DFT results

| Formula | Symmetry | Method | Modulus of rigidity (G) [GPa] | Young's modulus [GPa] | observed |
|---|---|---|---|---|---|
| quartz (SiO2) | P3221, trigonal | r2SCAN+rVV10 | 45 | 100 | shear modulus = 29.47 GPa (quartz, single crystal, AT-cut plate, thickness-shear mode), Young's modulus = 76 GPa (quartz, single crystal, whisker, along whisker axis) |